[r2SCAN] an extra Au atom in organosilicate glass (SiCOH) with CH2 as a quarter of its bridges, charge 0, mean over cells' lowest sites (remark: this method missed its lab check; the glass is a bond-switching model): nearest-neighbour distance from Au = 2.37 Å